pristine monoclinic HfO2(-111), surface Hf atom (bonded to 7 O, and to O of the adsorbate; 1.5 Å below the adsorbate-free surface's top heavy atom) beside reacted H2O2 (split into HO2 (on Hf) and H (on O)), adsorbed at an areal density of 0.76/nm² by PBEsol ΔSCF on r2SCAN+rVV10 geometries (remark: its lab check passed, but had no case like this; its calibration, in a metal, may not carry over; other products may be lower; less sure for a transition metal in a compound) => Hf 4f7/2 binding energy (referenced to the vacuum level of the adsorbate-free surface, calibrated to one measured line) 21.39 eV